Calculated properties

According to GGA-PBE, YCoB (P4/nmm) has a ρ of 5.55 g/cm^3, a formation energy with respect to competing phases of -13 meV atom⁻¹, a cohesive energy E_c of 5.65 eV per atom and a total DOS at the Fermi energy of 0.55 per eV per atom.
According to r²SCAN, Ni6Fe2Hf9 (#162) has a ρ of 12.33 g/cm^3, a formation energy with respect to competing phases of 138 meV atom⁻¹, a cohesive energy E_c of 5.82 eV per atom and a total DOS at the Fermi energy of 0.65 per eV per atom.
At the GGA-PBE level, CsI (caesium iodide) (#148) shows a ρ of 1.79 g/cm^3, a formation energy with respect to competing phases of 107 meV atom⁻¹ and a cohesive energy E_c of 2.48 eV per atom. In the lab, CsI (Pm-3m) shows a density of 4.5 g/cm³ (Na-activated phosphor) and a cohesive energy of 534 kJ/mol (heats of formation).
At the r2SCAN+rVV10 level, BaNaN (#2) shows a ρ of 2.91 g/cm^3, a formation energy with respect to competing phases of 36 meV atom⁻¹, a cohesive energy E_c of 3.14 eV per atom and a total DOS at the Fermi energy of 0.49 per eV per atom.